Computed values

[ωB97M-V//r2SCAN+rVV10] hydroxylated α-Al2O3(0001) with 15.3 bridging OH/nm², reaction O-AlEt2* + OH → O-AlEt(OH)* + Et (ligand's substitution by a radical; following O-H* + AlEt3 → O-AlEt2* + C2H6; the grafted Al is bonded to one O and one OH of the surface), A = 1.37 nm² per surface cell (remark: not checked against measurements): reaction energy (from the separated reactants to the separated products) = -2.45 eV
[CCSD(T)//ωB97X-D3(BJ)] RuF5 + H2O2 → Ru(OOH)F4 + HF (gas-phase protonolysis) (remark: the same calculation in ωB97M-V missed its lab check on transition metals' reaction enthalpies): reaction enthalpy at 298 K = -73.3 kJ/mol
[r2SCAN-D4/SMD//B3LYP-D4] the aqueous oxidation of the Si-Si bond of Si(OH)-Si at a corner of a ten-atom cage cut from silicon and capped with H, as on a (111) face (a cluster model of silicon) by H2O2 with NH3, 3 further explicit waters, etchant at 1 mol/L, its parts already together, multistep oxidation (remark: this method missed its lab check; no saddle was found, so a constrained structure stands in for it): Gibbs energy of the third transition state relative to the separated reactants (Si-O forms, O-O breaks and H transfer, 25 °C) = 67.8 kJ/mol
[DD-PBE0 on HSE06 geometries] monoclinic ZrO2 (P21/c), Ca on Zr's site next to F on O's site, charge 0, spin 1/2, on the O site with 3 Zr at a mean 2.09 Å, about C1 symmetry, nucleus: Zr with 7 O at 2.05 to 2.27 Å, 3.24 Å from the atom with the most spin (remark: this charge is never the stable one; the isotropic part lacks core polarization): axial ⁹¹Zr hyperfine coupling b (A∥ = a + 2b) = 0.10 MHz
[ωB97M-V//ωB97X-D3(BJ)] gas-phase dissociation AlH(NMe2)⁺ → AlH + NMe2⁺ (rearranged) (remark: not checked against measurements): dissociation energy at 0 K = 1.54 eV
[r2SCAN meta-GGA] La on W's site in amorphous Ni55W45, mean over sites (remark: a learned potential made the glass): Bader charge of La = 1.03 e, Bader volume of La = 18.0 Å³, magnetic moment of La = 0 μB, distance from La to its nearest atom = 2.63 Å
[r2SCAN+rVV10] bare Ru(0001), band of the skeletal bend at Ru bonded to C and 9 Ru (mixed with the skeletal bend at CH2 bonded to C and three Ru; antisymmetric Ru-C stretch of CH2 bonded to C and three Ru; 2 modes per cell) at the reacting site after the step ZnEt* → Zn* + Et* (earlier: ZnEt2 dissociates at its bond to Et), 1.0 nm² cell (remark: not checked against measurements; the product may have lower forms): infrared intensity (per cell, field normal to the surface) = 0.0 km/mol
[HISS] near-interface interstitial O atom in the Al2O3-on-Al0.25Ga0.75N(0001) stack, 0.9 Å into the amorphous Al2O3 from interface 1, the Ga face, (0001), of Al0.25Ga0.75N against Al2O3, bonded to 3 Al at charge +1, bonded to 3 Al at charge -2 (remark: one site in one model; the defect moves or rebonds away from this site; its depth differs with its charge; the same calculation in HSE06 missed its lab check): effective correlation energy U (charge 0) = 2.00 eV
[PBE0-D3(BJ)//ωB97X-D3(BJ)] HfH3F + H2 → HfH4 + HF (gas-phase protonolysis) (remark: the same calculation in ωB97M-V missed its lab check on transition metals' reaction enthalpies): reaction enthalpy at 298 K = 236.9 kJ/mol
[HSE06 on r2SCAN geometries] amorphous GaZnO_x (Ga/Zn = 1/5), Ga atom (bonded to 4 O; 3.07 Å from the defect) at interstitial H (charge -1; as H on metal; nearest metals Zn at 1.7 Å, Zn at 1.8 Å, Zn at 2.9 Å, Zn at 3.0 Å and Ga at 3.1 Å) (remark: such values missed their lab check; a learned potential made the glass; usually not the lowest form at this charge): quadrupole coupling C_Q of ⁷¹Ga = -13.1 MHz
[HSE06 hybrid DFT] beta-Ga2O3, Cl_O-Fe_Ga complex, lowest-energy configuration for each charge state (remark: the supercell may bias an open shell's anisotropy; not checked against measurements): transition level above the valence band top at a hydrostatic volume change of -1.5% (+1/0) = 3.040 eV, transition level above the valence band top at a hydrostatic volume change of +1.5% (+1/0) = 2.959 eV, transition level above the valence band top at -2% biaxial strain in the (001) plane (+1/0) = 3.100 eV, transition level above the valence band top at +2% biaxial strain in the (001) plane (+1/0) = 2.791 eV, transition level above the valence band top at -1% strain under uniaxial stress along [100] (+1/0) = 3.013 eV, transition level above the valence band top at +1% strain under uniaxial stress along [100] (+1/0) = 2.983 eV
[RPBE on r2SCAN geometries] AuAl2 (Fm-3m), Sb migration by the vacancy mechanism, on Al's site, paired with a vacancy of Al (remark: the same calculation in r2SCAN missed its lab check): activation energy of diffusion at a fixed vacancy concentration = 0.42 eV
[HSE06 (relaxed in HSE06)] one H captured at an O vacancy in the amorphous phase of In2O3 (cells of 150 atoms), E_F at the CBM, chemical potentials referenced to ½O2 and ½H2 (remark: a learned potential made the glass; not checked against measurements; some of its traps are shallow in r2SCAN, and may ionise in a larger cell): standard deviation over sites of the formation energy (charge -1) = 0.91 eV
[r2SCAN+rVV10] a CuInP2S6-type monolayer of CuBiP2Se6 at the transition state of uniform reversal with its dipole like the polar form's, the polar form is taken with its dipole pointing up, in an applied vertical field D/ε0, positive upward, atoms held fixed (remark: not checked against measurements): energy relative to its polar form at -2 V/nm = 67.70 meV per 10-atom cell, energy relative to its polar form at -1 V/nm = 70.89 meV per 10-atom cell, energy relative to its polar form at -0.4 V/nm = 72.86 meV per 10-atom cell, energy relative to its polar form at 0 V/nm = 74.20 meV per 10-atom cell, energy relative to its polar form at 0.4 V/nm = 75.55 meV per 10-atom cell, energy relative to its polar form at 1 V/nm = 77.61 meV per 10-atom cell
[r2SCAN meta-GGA] a-InGaZnO (In:Ga:Zn = 1:3:6), O atom (bonded to 2 Ga and 1 Zn; 2.90 Å from the defect) at an O vacancy holding one H (charge -1; as H on metal; the missing O was bonded to 1 Ga and 3 Zn; nearest metals Zn at 1.5 Å, Ga at 1.7 Å, Zn at 2.0 Å, Zn at 2.3 Å and Ga at 3.4 Å) (remark: not checked against measurements; a learned potential made the glass; metals trap two of the electrons, and in HSE06 such forms are almost never as stable as charge +1; without the cell's charged background, about 0.2 eV higher per unit of positive charge; with the core hole its sign may differ): initial-state O 1s binding-energy shift (relative to its element's mean in the defect-free film) = -0.16 eV, initial-state O 1s binding-energy shift (relative to the same atom without the defect) = -0.27 eV
[r2SCAN+rVV10] bare Cu(100), surface Cu atom (bonded to 8 Cu, and to S of the adsorbate; 0.1 Å above the adsorbate-free surface's top heavy atom) beside intact adsorbed H2S, coverage 0.99 per nm²: shortest bond length Cu-Cu = 2.55 Å, longest bond length Cu-Cu = 2.56 Å, bond length Cu-S (to the adsorbate) = 2.34 Å
[G0W0@ωB97X-D3(BJ)//ωB97X-D3(BJ)] gaseous Mg(OiPr)2, name: diisopropoxomagnesium (remark: not checked against measurements): binding energy of occupied level 2 (counted from the highest, with levels of like energy grouped) = 12.6 eV, binding energy of occupied level 3 (counted from the highest, with levels of like energy grouped) = 13.3 eV, binding energy of occupied level 4 (counted from the highest, with levels of like energy grouped) = 13.6 eV, binding energy of occupied level 5 (counted from the highest, with levels of like energy grouped) = 14.5 eV, binding energy of occupied level 6 (counted from the highest, with levels of like energy grouped) = 15.1 eV, binding energy of occupied level 7 (counted from the highest, with levels of like energy grouped) = 15.9 eV
[r2SCAN meta-GGA] N dangling bond + H, backed by two Si, near the interface of Si3N4 on polar GaN faces, Si3N4/GaN interface #2 (N-polar, (000-1)), 1.8 Å on the amorphous Si3N4 side (remark: one site in one model; a lower structure may be missing; not checked against measurements): passivation reaction energy (negative if exothermic) exchanging atoms with H2 molecules (Fermi level at mid-gap of GaN) = -2.08 eV
[r2SCAN meta-GGA] Zn-decorated Σ7(321)/[-111] STGB in fcc-Ir, taking the place of iridium atoms, 1.21 solute atoms per square nanometre: shortest Zn-Ir distance = 2.51 Å, Bader charge of the Zn solute = 0.65 e, expansion normal to the boundary, relative to the clean one = 0.00 Å
[PBEsol on HSE06 geometries] AlN, Ca_Al-Ca_Al complex, charge 0, spin 1, about C1 symmetry, nucleus: Al with 4 N at 1.84 to 1.89 Å, 1.84 Å from the atom with the most spin, mean of 2 alike (remark: the isotropic part lacks core polarization): isotropic ²⁷Al hyperfine coupling a = -10.7 MHz, axial ²⁷Al hyperfine coupling b (A∥ = a + 2b) = 0.38 MHz
[LAK with a full core hole on r2SCAN geometries] amorphous Ga-Zn oxide (Ga:Zn = 1:2), O atom (neighbours Ga at 1.85 Å (which has 4 O), Zn at 2.02 Å (4 O), Zn at 2.07 Å (4 O), Zn at 2.15 Å (5 O)), defect-free, quenched sample 3, 1 eV broadening, energy scale calibrated to ZnO's measured peak (remark: not checked against measurements; a learned potential made the glass): peak cross-section of the O K-edge absorption (1st of 4 peaks) = 1.29 Mb, peak cross-section of the O K-edge absorption (2nd of 4 peaks) = 1.00 Mb, peak cross-section of the O K-edge absorption (3rd of 4 peaks) = 0.46 Mb, peak cross-section of the O K-edge absorption (4th of 4 peaks) = 0.42 Mb
[HSE06 on r2SCAN geometries] a-InGaZnO (In:Ga:Zn = 2:1:3), In atom (with a share of the trapped electrons; neighbours O at 2.07, 2.21, 2.34 and 2.47 Å; nearest metal In at 2.72 Å; 2.84 Å from the defect) at interstitial H (charge -1; as a hydroxyl; nearest metals Ga at 2.3 Å, Zn at 2.6 Å, Ga at 2.6 Å, In at 2.8 Å and In at 2.8 Å) (remark: such values missed their lab check, which had only other elements; a learned potential made the glass; metals trap two of the electrons, and in HSE06 such forms are almost never as stable as charge +1; includes a lasting rearrangement of the glass; the sign means little, as η is near 1): quadrupole coupling C_Q of ¹¹⁵In = -343 MHz, field-gradient asymmetry η = 0.93
[r2SCAN meta-GGA] a-InGaZnO (In:Ga:Zn = 5:1:6), O atom (bonded to 1 In and 3 Zn; 2.89 Å from the defect) at interstitial H (charge -1; as a hydroxyl; nearest metals Zn at 2.4 Å, In at 2.4 Å, Zn at 2.4 Å, In at 2.5 Å and Zn at 2.9 Å) (remark: such values missed their lab check; a learned potential made the glass; the structure isn't a minimum in HSE06; it may ionize in a larger cell; metals trap two of the electrons, and in HSE06 such forms are almost never as stable as charge +1): quadrupole coupling C_Q of ¹⁷O = 1.47 MHz, field-gradient asymmetry η = 0.57
[ωB97X-D3(BJ)] gaseous IrH2(CH2CHCH2)(CO)3: dipole moment = 1.55 D
[HSE06 ΔSCF on r2SCAN+rVV10 geometries] clean (111)-oriented Cu2O surface, C atom (bonded to 3 C and Ru; one of 2 alike) of intact adsorbed Ru(EtCp)2, at a coverage of 0.81/nm² (remark: its lab check passed, but had no case like this; another termination may be more stable; the surface is metastable, as it has a lower form; less sure, as electrons probably drifted into a level that the hole pulls down): core-level C 1s binding energy (from the vacuum level of the adsorbate-free surface, calibrated to one measured line) = 290.39 eV
[B3LYP-D4/C-PCM] the second transition state in the aqueous cleavage of the W-O bond of WO2(OH)-OWO2OH (a cluster model of WO3) by F⁻, 2 further explicit waters, etchant at 1 mol/L, a path on which the metal first binds the new group; at this point: W-O breaks and H transfer: W-O distance (bond to the leaving group) = 2.515 Å, magnitude of the imaginary frequency = 657 cm-1
[PBE0-D3(BJ)//ωB97X-D3(BJ)] gaseous Cu(OH)(iPr-amd), name: (N,N'-diisopropylacetamidinato)(hydroxo)copper (remark: not checked against measurements; the double hybrid and the other functionals disagree): vertical electron affinity = 0.82 eV, adiabatic electron affinity (the anion is rearranged) = 2.09 eV
[rev-vdW-DF2] the reaction NiCl2(g) + H2O(g) → Ni(s) + 1/2 O2(g) + 2 HCl(g) (remark: this method missed its lab check, putting depositions too far uphill): electronic reaction energy = 1.00 eV, reaction free energy with each gas at 1 bar (200 °C) = 0.70 eV, reaction free energy with each gas at 1 bar (300 °C) = 0.67 eV, reaction free energy with each gas at 1 bar (400 °C) = 0.64 eV
[G0W0@ωB97X-D3(BJ)//ωB97X-D3(BJ)] gaseous SnMe3(OiPr), name: isopropoxotrimethyltin (remark: not checked against measurements): binding energy of occupied level 14 (counted from the highest, with levels of like energy grouped) = 22.5 eV, binding energy of occupied level 15 (counted from the highest, with levels of like energy grouped) = 24.0 eV, binding energy of occupied level 16 (counted from the highest, with levels of like energy grouped) = 29.5 eV
[rev-vdW-DF2 on r2SCAN+rVV10 geometries] hydrogenated amorphous silicon, with 10% H (modelled as H12Si108), one Xe atom (remark: not checked against measurements; a learned potential made the glass): solution energy at the lowest site (from the free gas, negative if bound, median over 5 cells) = 0.37 eV
[PBEsol ΔSCF on r2SCAN+rVV10 geometries] clean NiSi(010) (Pnma setting, b the shortest axis), C atom (bonded to H and 2 C, and to Si of the surface) of intact adsorbed pyrrole, at a coverage of 0.89/nm² (remark: its lab check passed, but had no case like this; the thin slab distorts; the surface is metastable, as it has a lower form): core-level C 1s binding energy (from the Fermi level, calibrated to one measured line) = 284.66 eV
[RPBE//r2SCAN+rVV10] otherwise H-covered Ge(001)-2×1, reaction SiH2Cl2(g) → SiHCl2* + H* (dissociative adsorption; SiHCl2 goes to the Sn atom and H to the Ge atom) at the two atoms of one dimer (bare Ge and bare Sn), 2.56 nm² cell (remark: not checked against measurements; one fragment hasn't reached its own site; other bonds change too; the product isn't quite the equation's): reaction energy (from the separated reactants to the product) = 0.41 eV